Sc4PN2 in Cmcm by r2SCAN -> elastic modulus c44 92.5 GPa, elastic modulus c55 110 GPa, elastic modulus c66 113 GPa
Sr2YNbO6 in P21/c by r2SCAN shifted to the HSE06 gap -> static index of refraction (electronic only) 2.00, high-frequency dielectric constant 4.02, refractive index at a wavelength of 589 nm 2.05, birefringence Δn at long wavelengths 0.010, birefringence at 589 nm 0.011, Abbe coefficient 32
YTi₂Rh₄Al in R3̄m by r2SCAN -> mean interband ε″ (800–2500 nm) 32
BaRhPtGe₂ in I4̄m2 by r2SCAN -> plasma energy 3.67 eV, √⟨v_F²⟩ 5.13 ×10⁵ m/s, ρλ 19.4 ×10⁻¹⁶ Ω m², smallest principal plasma frequency 3.19 eV, highest plasma frequency ω_p in any direction 3.89 eV, electrical resistivity times electron mean free path (ρ·λ) for transport along the best axis 17.3 ×10⁻¹⁶ Ω m²
CaIrF6 in R-3 by r2SCAN -> Ir atomic magnetic moment μ(Ir) 0.52 Bohr magnetons, F atomic magnetic moment μ(F) 0.04 Bohr magnetons
Ni₂RhTe₄ in P1̄ by r2SCAN -> ρλ along the worst axis 32.6 ×10⁻¹⁶ Ω m²
ordered Mg₀.₂₅Zn₀.₇₅Ni in P4/mmm by r2SCAN (remark: metallic, and in good metals electrons carry most of the heat) -> bulk-to-shear modulus ratio 2.28, speed of sound (longitudinal) 5.44 km s⁻¹, S-wave velocity V_S 2.87 km s⁻¹, mean sound speed 3.20 km s⁻¹, Debye temp. 417 K, minimum phonon thermal conductivity 1.2 W/(m K)
V₃InSb₅ in P6/mmm by r2SCAN+rVV10 -> unscreened Drude plasma frequency ħω_p 2.68 eV, energy of the lowest plasmon mode 15.55 eV, total solar absorptance of an opaque surface 47 %, T_vis of a 10 nm film 26 %, mean interband ε″ (800–2500 nm) 32
TiSn₂V₃(PO₄)₆ in P1, tin-119 Mössbauer spectra by r2SCAN -> site-averaged isomer shift δ_IS (CaSnO₃ or SnO₂ reference) 3.77 mm/s
BaMnV₂O₈ in P3̄ by r2SCAN+U -> hole eff. mass (ab plane) 7.1 m_e, effective hole mass along the crystallographic c axis 3.3 m_e
Sc₄Ru₅In in P4/mmm by r2SCAN -> color coordinate L* 68, CIE 1976 a* coordinate -2, b* -4, C* 5
SrB₂TeO₆ in R3̄ by HSE06 -> calculated direct gap E_g^dir 4.03 eV, calculated band gap with SOC 3.91 eV, calculated direct gap E_g,dir with spin-orbit coupling included 3.91 eV
C₅H₆O₆U in P2₁/c by r2SCAN+rVV10 -> magnetic moment 0.00 μB per atom
Ba₂CaSi₂O₆ in R3̄m by r2SCAN -> ΔH_f -3.04 eV/atom
LuAu4 in I4/m by r2SCAN -> average Lu Bader charge 1.81 e, average Au Bader charge -0.45 e
C₂H₆N₈O₄ in P1̄ by r2SCAN+rVV10 shifted to the HSE06 gap -> static index of refraction (electronic only) 1.71, high-frequency dielectric constant 2.94, refractive index at a wavelength of 589 nm 1.76, birefringence Δn at long wavelengths 0.440, birefringence at 589 nm 0.495, Abbe coefficient 23
Cs₃Sb₂I₉ in P6₃/mmc by r2SCAN+rVV10 -> valence-band separation E_v1 − E_v2 0.00 eV
Na₃Er₃TeS₈ in R3̄m by HSE06 (remark: 4f levels left out) -> calculated direct gap E_g^dir 2.66 eV, calculated band gap with SOC 2.37 eV, calculated direct gap E_g,dir with spin-orbit coupling included 2.60 eV
MoRhPt2 in I-4m2 by r2SCAN -> average Bader volume per Mo atom 12.4 Å^3, average Bader volume per Rh atom 14.2 Å^3, average Bader volume per Pt atom 16.3 Å^3
ordered Ba₀.₂₅Ca₀.₇₅Te in P6₃/mmc by HSE06 -> calculated band gap 2.09 eV
IrTeSe4 in C2/m by r2SCAN+rVV10 -> Ir 5d contribution to N(E_F) in states per eV per Ir atom 0.46, Te 5s contribution to N(E_F) in states per eV per Te atom 0.15, Te 5p contribution to N(E_F) in states per eV per Te atom 0.15, Se 4p contribution to N(E_F) in states per eV per Se atom 0.32
FrSeO2F in P21/m by r2SCAN+SOC -> spin splitting of the valence band 0.00 meV, valence-band spin-splitting coefficient α 0.00 eV Å, SOC-induced conduction-band spin splitting 0.00 meV, conduction-band spin-splitting coefficient α 0.00 eV Å
CaRh₂In₃ in Cmcm by r2SCAN -> density of electronic states at ε_F 0.49 per eV per atom
RhIrPd₂ in R3m by r2SCAN -> Rh 4d contribution to N(E_F) in states per eV per Rh atom 1.39, Ir 5d contribution to N(E_F) in states per eV per Ir atom 1.14, Pd 4d contribution to N(E_F) in states per eV per Pd atom 0.99
W₂N₃ in Cm by r2SCAN -> elastic modulus c44 172 GPa, elastic modulus c55 181 GPa, elastic modulus c66 208 GPa, elastic modulus c15 8.3 GPa, elastic modulus c25 -1.0 GPa, elastic modulus c35 2.9 GPa
FrAuSn₂ in Cmcm by r2SCAN -> optical absorption per unit volume of a small spherical particle in water between 400 and 700 nm 13 μm²/μm³, optical absorption per unit volume of a small spherical particle in water between 700 and 1350 nm 4.5 μm²/μm³
SrAu₂Zn₉ in I4₁/amd by r2SCAN -> unscreened Drude plasma frequency ħω_p 4.04 eV, minimum Drude plasma frequency over polarization directions 3.24 eV, energy of the lowest plasmon mode 11.09 eV, plasmonic figure of merit −ε′/ε″ at 633 nm 0.50, total solar absorptance of an opaque surface 30 %, T_vis of a 10 nm film 17 %
LiRaH₃ in Pm3̄m by r2SCAN shifted to the HSE06 gap -> photon energy at which the direct absorption coefficient reaches 10 μm⁻¹ 4.62 eV, direct-transition absorption coefficient α(589 nm) 0.00 per μm, theoretical maximum power conversion efficiency of a 0.5 μm thick solar cell from direct absorption 0.0 %
Y₂Ru₂Al in Cmce by r2SCAN -> average Bader volume per Y atom 15.8 Å^3, average Bader volume per Ru atom 28.9 Å^3, average Bader volume per Al atom 10.5 Å^3
Hf₄ZrMnSb₂ in I4/mcm by r2SCAN -> magnetization 0.12 T, P(E_F) 24 %
EuRh3B in Pm-3m by r2SCAN -> logarithmic volume derivative of the magnetic moment 0.57, bulk modulus under hydrostatic loading 171 GPa
Tl₃BiSe₄ in R3̄m by r2SCAN+rVV10 -> average Bader volume per Tl atom 27.1 Å^3, average Bader volume per Bi atom 23.8 Å^3, average Bader volume per Se atom 30.6 Å^3